formula	symmetry	theory	result	experiment
tetragonal SmNiB4	I4/mmm, no. 139	r²SCAN	density 6.78 g cm⁻³; decomposition energy (negative if stable) -22 meV atom⁻¹; DOS(E_F) 0.29 per eV per atom	-
monoclinic CuMg2Se6	P21/c, no. 14	r2SCAN+rVV10	density 4.99 g cm⁻³; decomposition energy (negative if stable) 59 meV atom⁻¹; crystal binding energy relative to isolated atoms 3.32 eV per atom; DOS(E_F) 0.31 per eV per atom	-
monoclinic Lu4SiAsSe2	P2/m, no. 10	r²SCAN	density 8.69 g cm⁻³; decomposition energy (negative if stable) 1 meV atom⁻¹; crystal binding energy relative to isolated atoms 5.35 eV per atom; DOS(E_F) 0.21 per eV per atom	-
rhombohedral Y6SbS6	R-3, no. 148	r²SCAN	density 4.48 g cm⁻³; decomposition energy (negative if stable) 48 meV atom⁻¹; crystal binding energy relative to isolated atoms 5.63 eV per atom; DOS(E_F) 0.34 per eV per atom	-
Sc19Zr8N26	Fm-3m	r²SCAN	density 5.17 g cm⁻³; decomposition energy (negative if stable) 11 meV atom⁻¹; crystal binding energy relative to isolated atoms 6.76 eV per atom; DOS(E_F) 0.21 per eV per atom	-
tetragonal MgRh3Al2	P4/mmm, no. 123	r²SCAN	density 7.84 g cm⁻³; decomposition energy (negative if stable) 6 meV atom⁻¹; crystal binding energy relative to isolated atoms 5.21 eV per atom; DOS(E_F) 0.20 per eV per atom	-
tetragonal Cd4BeTe5	I-4, no. 82	r2SCAN+rVV10	density 5.74 g cm⁻³; decomposition energy (negative if stable) 11 meV atom⁻¹; crystal binding energy relative to isolated atoms 2.65 eV per atom	-
LiCaZn3Al4	P4/mmm	GGA-PBEsol	density 3.81 g cm⁻³; decomposition energy (negative if stable) 21 meV atom⁻¹; DOS(E_F) 0.32 per eV per atom	-
monoclinic Cs2Rb3SnP3	P21/c, no. 14	r2SCAN+rVV10	density 3.89 g cm⁻³; decomposition energy (negative if stable) 17 meV atom⁻¹; crystal binding energy relative to isolated atoms 2.51 eV per atom	-
rhombohedral BiOCl	R-3m, no. 166	r2SCAN+rVV10	density 6.80 g cm⁻³; crystal binding energy relative to isolated atoms 3.57 eV per atom	BiOCl (amorphous): density = 7.72 g/cm³ (288 K)
monoclinic AgCuNiO4	P2/m, no. 10	r²SCAN	density 5.66 g cm⁻³; decomposition energy (negative if stable) 10 meV atom⁻¹; crystal binding energy relative to isolated atoms 3.93 eV per atom	-
orthorhombic SrGe2O5	Pnma, no. 62	r²SCAN	density 4.41 g cm⁻³; decomposition energy (negative if stable) 59 meV atom⁻¹; crystal binding energy relative to isolated atoms 5.17 eV per atom	-
trigonal ZnGeTeO6	P312, no. 149	r²SCAN	density 6.19 g cm⁻³; decomposition energy (negative if stable) 9 meV atom⁻¹; crystal binding energy relative to isolated atoms 4.17 eV per atom	-
monoclinic Li2TiWN4	Pc, no. 7	r²SCAN	density 5.14 g cm⁻³; crystal binding energy relative to isolated atoms 5.45 eV per atom	-
cubic LaOF	F-43m, no. 216	r²SCAN	density 6.09 g cm⁻³; crystal binding energy relative to isolated atoms 6.66 eV per atom	LaOF (CaF2 type, Fm-3m): density = 6 g/cm³ (X-ray density from lattice constants, X-ray diffraction)
rhombohedral AlO(OH)	R3m, no. 160	GGA-PBEsol	density 3.19 g cm⁻³; decomposition energy (negative if stable) 9 meV atom⁻¹	AlO(OH) (diaspore, Pnma): density = 3.44 g/cm³ (298 K)
tetragonal BaBiF	P4/nmm, no. 129	r2SCAN+rVV10	density 6.74 g cm⁻³; decomposition energy (negative if stable) 81 meV atom⁻¹; crystal binding energy relative to isolated atoms 4.32 eV per atom; DOS(E_F) 0.24 per eV per atom	-
hexagonal Co3Mn3Ge2Te4	P-6m2, no. 187	r²SCAN	density 6.62 g cm⁻³; decomposition energy (negative if stable) 135 meV atom⁻¹; crystal binding energy relative to isolated atoms 3.62 eV per atom; DOS(E_F) 0.58 per eV per atom	-
hexagonal MgZnO2	P-6m2, no. 187	r²SCAN	density 4.53 g cm⁻³; crystal binding energy relative to isolated atoms 4.46 eV per atom	-
rhombohedral Ba3Ir2O9	R-3c, no. 167	r²SCAN	density 7.65 g cm⁻³; decomposition energy (negative if stable) -27 meV atom⁻¹; crystal binding energy relative to isolated atoms 5.19 eV per atom	-
hexagonal Ni2InGa	P63/mmc, no. 194	r²SCAN	density 8.81 g cm⁻³; decomposition energy (negative if stable) 21 meV atom⁻¹; crystal binding energy relative to isolated atoms 3.91 eV per atom; DOS(E_F) 0.43 per eV per atom	-
rhombohedral Cs4PrDy2BiSeS7	R3m, no. 160	r²SCAN	density 5.12 g cm⁻³; decomposition energy (negative if stable) 11 meV atom⁻¹	-
La2TiNbO3N3	R3	r²SCAN	density 6.56 g cm⁻³; decomposition energy (negative if stable) 10 meV atom⁻¹; crystal binding energy relative to isolated atoms 6.74 eV per atom	-
rhombohedral Mg2Cu3Zn	R-3m, no. 166	r²SCAN	density 5.84 g cm⁻³; decomposition energy (negative if stable) -6 meV atom⁻¹; crystal binding energy relative to isolated atoms 2.94 eV per atom; DOS(E_F) 0.36 per eV per atom	-
Mg4Zr13O30	P1	r²SCAN	density 5.40 g cm⁻³; decomposition energy (negative if stable) 51 meV atom⁻¹; crystal binding energy relative to isolated atoms 7.08 eV per atom	-
triclinic SiP4Se2	P-1, no. 2	r2SCAN+rVV10	density 2.99 g cm⁻³; decomposition energy (negative if stable) 33 meV atom⁻¹; crystal binding energy relative to isolated atoms 3.68 eV per atom	-
orthorhombic TaV2P	Cmcm, no. 63	r²SCAN	density 9.35 g cm⁻³; decomposition energy (negative if stable) -50 meV atom⁻¹; DOS(E_F) 0.49 per eV per atom	-
trigonal NaMn2Te3	P-3m1, no. 164	r²SCAN	density 5.40 g cm⁻³; decomposition energy (negative if stable) 33 meV atom⁻¹; crystal binding energy relative to isolated atoms 3.06 eV per atom; DOS(E_F) 0.38 per eV per atom	-
triclinic Ca3Zr2Ta2O12	P-1, no. 2	r²SCAN	density 5.76 g cm⁻³; decomposition energy (negative if stable) 40 meV atom⁻¹; crystal binding energy relative to isolated atoms 6.96 eV per atom	-
rhombohedral YScO2	R-3m, no. 166	r²SCAN	density 4.12 g cm⁻³; decomposition energy (negative if stable) 68 meV atom⁻¹; crystal binding energy relative to isolated atoms 6.62 eV per atom	-
trigonal Fe5Ge2Te2	P-3m1, no. 164	r²SCAN	density 7.10 g cm⁻³; crystal binding energy relative to isolated atoms 3.99 eV per atom; DOS(E_F) 0.401 per eV per atom	-
monoclinic SrSnS2	Pm, no. 6	r2SCAN+rVV10	density 4.46 g cm⁻³; decomposition energy (negative if stable) 17 meV atom⁻¹; crystal binding energy relative to isolated atoms 4.39 eV per atom	-